Simulation summary

| compound | theory | remark | result |
|---|---|---|---|
| α-Ga₂O₃(0001) contacted by Y₅Si₃ | r2SCAN with HSE06 band edges | this method failed its lab check | φBn -0.24 eV; φBp 4.86 eV |
| H-terminated diamond(111) contacted by RhO₂ | DFT (r2SCAN) | - | specific interfacial energy 0.56 J m⁻² |